DFT results

LAK + Boltzmann transport gives L10 TiAl(111) under a thin melt-quenched TiN layer (43×10¹⁴ atoms/cm² in the layer, 2-sample average, 111 Å² lateral cell) (remark: the same calculation in r2SCAN missed its lab check on pure metals; a learned potential made the layer; so thin a layer can crystallize, which makes the result depend on the cell; a lower electronic state was found but not used) a diffuseness 1 - p of electron scattering (share of drift momentum lost, 0 if specular) of 0.866, an added resistivity times thickness per surface of a thick film (averaged over current directions) of 15.77 μΩ cm nm, an added resistivity times thickness per surface of a thick film (current along [1-10]) of 12.48 μΩ cm nm and an added resistivity times thickness per surface of a thick film (current along [11-2]) of 19.06 μΩ cm nm. HISS predicts that substitutional N on the O site in amorphous In-Zn-O (In:Zn = 1:2) (for E_F at the conduction band minimum and ½N2 and ½O2 reservoirs, at the oxygen site formerly bound to zinc at 1.86, 1.90 and 1.90 Å) (remark: a learned potential made the glass; not checked against measurements, and a related check on crystals missed; a single hole may be bound too weakly; one site in one model) has a formation energy (charge 0) of 4.59 eV. transition-state theory on r2SCAN+rVV10 gives the reaction PH3(g) → PH2* + H* (dissociative adsorption; PH2 goes to the Ge atom and H to the Sn atom) at the two atoms of one dimer (bare Ge and bare Sn) on otherwise H-terminated Ge(001)-(2×1) (2.56 nm² slab cell) (remark: this method missed its lab check on barriers) a log10 of the rate of crossing the barrier in s⁻¹ (from the gas at 1 Torr, per free site, 300 °C) of 2.4, a log10 of the rate of crossing the barrier in s⁻¹ (from the gas at 1 Torr, per free site, 400 °C) of 2.4, a log10 of the rate of crossing the barrier in s⁻¹ (from the gas at 1 Torr, per free site, 500 °C) of 2.4, a log10 of the rate constant of crossing the barrier in s⁻¹ (from the adsorbed state, 300 °C) of 4.5, a log10 of the rate constant of crossing the barrier in s⁻¹ (from the adsorbed state, 400 °C) of 5.6 and a log10 of the rate constant of crossing the barrier in s⁻¹ (from the adsorbed state, 500 °C) of 6.5. RPBE gives a cluster of 4 Ag atoms on the clean Ti termination of TiN(111) (lowest-energy structure found, unreacted with the surface) (remark: the same calculation in r2SCAN+rVV10 missed its lab check; a larger cell may hold a lower, longer shape; the program warned about an electronic state; the slab's magnetism may be an artefact) a binding energy per atom against isolated adatoms (positive if bound) of 0.02 eV, an energy to detach one atom as an isolated adatom of 0.00 eV, an energy per atom relative to the bulk metal of -0.50 eV, a binding energy per atom against free atoms (positive if bound) of 2.52 eV and an energy to split into adsorbed clusters of 2 and 2 atoms of -0.05 eV. ωB97M-V//ωB97X-D3(BJ) gives the gas-phase dissociation TiCpBr3⁻ → TiCpBr2⁻ + Br (remark: not checked against measurements; far from the other functionals) a dissociation energy at 0 K of 3.50 eV. r2SCAN molecular dynamics gives the recoil ejection of SiH from the surface of clean Si(100)-p(2×2) buckled-dimer surface after addition of 3.4 H atoms per nm² (one run with SiH recoiling as a unit at an initial 9.649 eV along the outward normal, bound to the surface by 3 Si–Si bonds, its Si starting 1.39 Å below the uppermost atom, 1.18 nm² supercell at 0 K) a gain in potential energy (at 76.25 fs) of 7.32 eV, a gain in potential energy (at 94.46 fs) of 7.32 eV and a gain in potential energy (at 115.8 fs) of 7.42 eV. optB88-vdW//rev-vdW-DF2 gives the reaction Mo(N(CH3)2)2(NH2)* + H* → Mo(N(CH3)2)(NH2)* + HN(CH3)2* on Mo/N-terminated β-Mo2N(001) (remark: the same calculation in rev-vdW-DF2 missed its lab check; the saddle is only one stage's, and another may be higher; DFT didn't follow the whole path) an activation barrier from the separately adsorbed reactants of 1.57 eV. ωB97M-V/SMD//B3LYP-D4 gives the reaction in which HF2⁻ cleaves the Ta–N bond of TaO(OH)2-NHTaO(OH)2, a model fragment of an oxidised tantalum nitride surface, in an aqueous medium (3 additional explicit water molecules, 1 M etchant, pathway in which the metal first binds the incoming group) (remark: this method missed its lab check; includes the metal's uptake of water; the metal may hold too few waters; forms with a further bridge, which can be much lower, were left out) an electronic energy of the reactant complex relative to the separated reactants of -195.4 kJ/mol, an electronic energy of the first transition state relative to the separated reactants (Ta-F forms and H transfer) of -162.1 kJ/mol, an electronic energy of the intermediate relative to the separated reactants (with the bond whole and a new group other than water on the metal) of -254.8 kJ/mol, an electronic energy of the second transition state relative to the separated reactants (Ta-N breaks and H transfer) of -175.5 kJ/mol and an electronic energy of the product complex relative to the separated reactants of -296.9 kJ/mol. LAK on r2SCAN geometries gives a Zn atom (bonded to 3 O; to 4 O without the defect; 2.54 Å from the defect) at an O vacancy holding one H (charge +1; as H on metal; the missing O was bonded to 1 In, 1 Ga and 2 Zn; nearest metals Ga at 1.9 Å, Zn at 2.4 Å, Zn at 2.5 Å, In at 2.8 Å and Ga at 3.3 Å) in amorphous InGaZnO4 cooled from the melt at 270 K/ps (remark: such values missed their lab check; a learned potential made the glass) a quadrupole coupling C_Q of ⁶⁷Zn of 56.2 MHz. PBE0-D3(BJ)/SMD//B3LYP-D4 gives the Si–C bond-breaking reaction between H2O and the organosilicate low-k model compound SiF3-CH3 in the aqueous phase (2 additional explicit water molecules, pure water, associative mechanism) (remark: this method missed its lab check) a Gibbs energy barrier at 25 °C (largest rise from the reactants or any minimum reached first) of 150.0 kJ/mol and a log10 of the Eyring rate per bond in s⁻¹ (25 °C, in pure water) of -13.5. r2SCAN+rVV10 gives tantalum in an interstitial position in zinc blende gallium antimonide (F-43m, No. 216) a distance from the Ta atom to its nearest neighbour, Ga (charge +2) of 2.75 Å and a distance from the Ta atom to its nearest neighbour, Ga (charge 0) of 2.58 Å. r²SCAN gives interstitial O in amorphous In-Ga-Zn oxide (In:Ga:Zn = 4:1:1) (at a site where it rests at charge 0 as a peroxide ion, with O bonded to Zn at 2.01 Å, In at 2.21 Å, In at 2.65 Å, and O bonded to In at 2.20 Å, In at 2.26 Å) (remark: a learned potential made the glass; not checked against measurements, and a related check on crystals missed; a single hole may be bound too weakly; one site in one model; includes a lasting rearrangement of the glass) an effective correlation energy U of -0.55 eV. rev-vdW-DF2 gives the reaction CH3CH2CH* → CH3CH2C* + H* on Si-terminated ZrSi2(021) (axes c < a < b) (remark: this method missed its lab check) an activation barrier from the adsorbed reactant of 0.71 eV. harmonic transition-state theory on r2SCAN+rVV10//rev-vdW-DF2 predicts that the decomposition of surface-bound C2H5 to surface-bound CH3CH and hydrogen adatom on Mo(110) (remark: the same calculation in rev-vdW-DF2 missed its lab check on barriers) has a log10 of the forward rate constant in s⁻¹ (200 °C) of 7.9, a log10 of the forward rate constant in s⁻¹ (300 °C) of 8.9, a log10 of the forward rate constant in s⁻¹ (400 °C) of 9.6 and a log10 of the backward rate constant in s⁻¹ (300 °C, per site at unit coverages) of 4.5. PBE0-D3(BJ)//ωB97X-D3(BJ) gives the gas-phase ion-pair formation e⁻ + ZnMe(OCH2CF3) → Zn(OCH2CF3)⁻ + CH3⁺ + e⁻ (remark: not checked against measurements) a thermochemical threshold energy at 0 K of 11.11 eV. r²SCAN gives AlN (wurtzite), Be content 12.5% and Ti content 12.5% of cation sites (cell and ions relaxed to zero stress, single Al36Be6Ti6N48 SQS cell) (remark: not checked against measurements) a lattice constant a of 3.114 Å and a lattice constant c of 4.904 Å. r²SCAN predicts that an O atom (bonded to 2 In and 2 Zn; 3.37 Å from the defect) at an O vacancy holding one H (charge +1; as H on metal; the missing O was bonded to 4 In; nearest metals In at 2.0 Å, In at 2.2 Å, In at 2.8 Å, In at 3.0 Å and In at 3.6 Å) in amorphous In-Zn-O with In:Zn = 5:1 (remark: not checked against measurements; a learned potential made the glass; without the cell's charged background, about 0.2 eV higher per unit of positive charge; with the core hole its sign may differ) has an initial-state O 1s binding-energy shift (relative to its element's mean in the defect-free film) of 0.39 eV and an initial-state O 1s binding-energy shift (relative to the same atom without the defect) of 0.01 eV. PBEsol gives orthorhombic Pca2₁ HfO2 ((001)-oriented film, ε = -2% (biaxial), monodomain, x1 along the long cell axis, x3 along P referenced to fluorite) (remark: not checked against measurements) an elastic constant C11 of 464 GPa, an elastic constant C22 of 410 GPa, an elastic constant C33 of 424 GPa, an elastic constant C23 of 153 GPa, an elastic constant C13 of 147 GPa and an elastic constant C12 of 203 GPa. B2GP-PLYP-D3(BJ)//ωB97X-D3(BJ) predicts that the gas-phase dissociative electron attachment e⁻ + XeF2 → XeF + F⁻ (remark: not checked against measurements) has a thermochemical threshold energy at 0 K of -1.02 eV. r²SCAN predicts that Au2InGa2 (P63/mmc) (remark: not checked against measurements) has a share of the Fermi surface area (open sheets) of 100 %. LDA gives tantalum and nitrogen co-doped monoclinic HfO2 (P21/c) with cation-site and anion-site dopant fractions of 12.5% and 6.25% respectively (cell and ions relaxed to zero stress, single Hf28Ta4O60N4 SQS cell) (remark: not checked against measurements) a shortest edge of the pseudocubic cell of 5.037 Å, a middle edge of the pseudocubic cell of 5.116 Å and a longest edge of the pseudocubic cell of 5.219 Å. r2SCAN+rVV10 gives the reaction O-H* + O-AlCl2* → (O)2AlCl* + HCl (later ligand exchange; following O-H* + AlCl3 → O-AlCl2* + HCl; the grafted Al is bonded to one O and two OH of the surface) on hydroxylated α-Al2O3(0001), with 15.3 bridging OH per nm² (1.37 nm² cell) (remark: not checked against measurements) a reaction energy (to the separated products) of 0.87 eV, a reaction energy (to the separated products, at the best site found) of 0.79 eV, a reaction energy (to the adsorbed products, before desorption) of 0.40 eV and a desorption energy of the gaseous product of 0.47 eV. PBEsol predicts that layered hexagonal (held flat) GaN with Ca on 25% of the cation sites and Zr on 25% of the cation sites (stress-free, one quasi-random Ga24Ca12Zr12N48 cell) (remark: not checked against measurements) has a lattice constant a of 3.609 Å and a lattice constant c of 4.678 Å. vdW-DF2 gives Hf(NEtMe)4 adsorbed on bare Ru(0001) (undissociated, 0.63 molecules/nm²) a shortest bond from adsorbate Hf to surface Ru of 3.02 Å.